[transition-state theory on optB88-vdW//r²SCAN+rVV10] clean (110) surface of tungsten, MoO2Cl2 adsorbed on a full inhibitor layer of acetylacetone (enol) (bound by Hacac → C5H7O2* + ½ H2; 2.7 per nm²), surface cell area 1.48 nm², p = 10 Pa (remark: not checked against measurements; it binds more strongly between the inhibitors; with estimated vibrations): base-10 logarithm of the equilibrium fractional coverage of the intact adsorbate at 400 °C, without reactions = -8.2
[scalar-relativistic ωB97M-V] isolated Ti⁰–Cu⁰ atom pair, lowest state found, referenced to the free atoms (remark: not checked against measurements): interaction energy at a separation of 1.8 Å = 1.236 eV, interaction energy at a separation of 2 Å = -0.323 eV
[HSE06 on r²SCAN geometries] indium monoarsenide (InAs) (P63mc), twin-like I3 (T2) stacking fault on (0001) planes, periodic images 57 Å apart (remark: a shift away from the gap comes only from the repetition): theoretical band gap reduction = 0.006 eV, valence band maximum relative to that of the perfect crystal = -0.005 eV, ΔEc relative to the perfect crystal (positive = higher in energy) = -0.011 eV
[harmonic transition-state theory on optB88-vdW//rev-vdW-DF2] conversion of adsorbed NH3 and adsorbed oxygen into adsorbed NH2 and adsorbed OH on Cu(111) (remark: the same calculation in rev-vdW-DF2 missed its lab check on barriers; a lower minimum lies just before the saddle): log10 of the forward rate constant in s⁻¹ at 200 °C, per site at unit coverages = 8.4, log10 of the forward rate constant in s⁻¹ at 300 °C, per site at unit coverages = 9.2, log10 of the forward rate constant in s⁻¹ at 400 °C, per site at unit coverages = 9.8
[HSE06 on r²SCAN+rVV10 geometries] rutile cell of 8 TiO2 formula units with substitution of 1 Al for Ti and 1 F for O, lowest-energy config. found, fully strained (110) epi film on SnO2, SG P1 (remark: not checked against measurements): theoretical Eg = 3.9 eV
[HSE06 (partly with r²SCAN force constants) + T-matrix and Boltzmann transport] elemental silicon-I, N_Si defect, q = +1, n_def = 1 × 10²⁰ cm⁻³, no scattering by free carriers (remark: the same calculation in r2SCAN missed its lab check on dopants that give free carriers): mean rate of pure mass-difference scattering of phonons by defects at 1 THz = 0.0064 ns⁻¹, mean rate of pure mass-difference scattering of phonons by defects at 1.5 THz = 0.033 ns⁻¹, mean rate of pure mass-difference scattering of phonons by defects at 2 THz = 0.11 ns⁻¹, mean rate of pure mass-difference scattering of phonons by defects at 3 THz = 0.75 ns⁻¹, mean rate of pure mass-difference scattering of phonons by defects at 4 THz = 4.6 ns⁻¹, mean rate of pure mass-difference scattering of phonons by defects at 6 THz = 17 ns⁻¹
[optB88-vdW//rev-vdW-DF2] the reaction Hhfac* → hfac* + H* on Ir(111), Hhfac: hexafluoroacetylacetone (enol), hfac: hexafluoroacetylacetonate (remark: the same calculation in rev-vdW-DF2 missed its lab check): forward activation barrier from the adsorbed reactant = 0.69 eV, transition-state energy relative to the gas-phase reactant = -1.04 eV
[r²SCAN on HSE06 geometries] beta-Si3N4 (P63/m), C on N's site next to C on N's site, charge -1, spin 1/2, on the N site with 3 Si at a mean 1.73 Å and the N site with 3 Si at a mean 1.73 Å, about C3h symmetry, nucleus: N with 3 Si at 1.73 to 1.76 Å, 2.94 Å from the atom with the most spin, mean of 6 alike (remark: this charge is never the stable one): e²Qq/h (¹⁴N) = -2.22 MHz, Voronoi spin population of the atom = 0.007 electrons